Simulation summary

Zn₂Ge (zinc germanide) (Fm3̄m); LDA+SOC; density of states within about 0.2 eV of the Fermi level 0.220 states/eV per atom; mean Fermi velocity 10.31 10⁵ m/s
La₂ScAg intermetallic (I4/mmm); PET-OMat-S (machine-learned potential) (remark: without LO-TO splitting); highest zone-center phonon frequency 145 cm-1
TiWMoCo (Imm2); PET-OMat-S (machine-learned potential); formation energy 0.00 eV/atom
CaO₂ (calcium oxide) (I4₁/amd); MACE-MPA-0 (machine-learned potential); formation energy -1.54 eV/atom; vs observed: CaO2 (tetragonal, I4/mmm): formation enthalpy = -659 kJ/mol
TeAsI (P3m1); evGW0@r2SCAN; theoretical band gap 1.65 eV
Li₂HgGeS₂Se₂ (Fmm2), at the lattice parameters of Li₂HgSiS₂Se₂; DFT (r2SCAN); bulk modulus 45 GPa
MgCdY₆Zn₄ intermetallic (P4/mmm); DFT (PBEsol); density 5.569 g/cm³; mean distance to the nearest neighbour 3.070 Å; lattice constant a 3.545 Å; lattice constant c 22.11 Å; mean distance from the Zn site to its 8 nearest neighbours 3.043 Å
WTi₂IrO₈ (tungsten titanium iridium oxide) (Cmm2), [001] axis strained uniaxially by +0.75%; DFT (LDA); density of states within about 0.4 eV of the Fermi level 0.254 states/eV per atom
Rb2N2F (C2/m), +3.6% shear strain between [001] and [010]; DFT (PBEsol); density of states within about 0.2 eV of the Fermi level 0.477 states/eV per atom; energy relative to the unstrained cell 1.080 meV/atom; shear stress 0.455 GPa
NbSbO5 (P4/nmm), on the lattice of NbVO5; DFT (r2SCAN); shear modulus (Hill average) 37.13 GPa; Young's modulus (Hill average) 101.5 GPa; elastic constant C11 191.4 GPa; elastic constant C12 125.0 GPa; elastic constant C13 103.2 GPa
MgRh2S4 (Fd-3m); DFT (PBEsol); volume 18.1 Å³/atom
BaAg₂SiS₃Se (Cmm2); DFT (PBEsol) (remark: doubtful); static dielectric constant 11.5
VSe (vanadium selenide) (P6₃/mmc), [11̄00] axis strained uniaxially by +0.8%; hybrid DFT (HSE06) (remark: not the ground state); net magnetic moment 1.50 μB/atom
Sr₂ZrHfO₆ (strontium zirconium hafnium oxide) (Fm3̄m); DFT (PBEsol) (remark: doubtful); hole mass (harmonic mean over directions) 1.262 m_e
Cu₇Ag₂ intermetallic (P3̄1m), shear strain of +4.5% between the [0001] and [11̄00] directions; DFT (r2SCAN); mean distance to the nearest neighbour 2.511 Å; shortest distance from Cu to its first shell of neighbours 2.445 Å; longest distance from Cu to its first shell of neighbours 2.734 Å
PtTe₂ (platinum telluride) (P6₃mc); rev-vdW-DF2 (remark: doubtful: two programs disagree under rev-vdW-DF2); formation energy -0.35 eV/atom; vs observed: PtTe2 (P-3m1): formation enthalpy = -14 kcal/mol (298 K)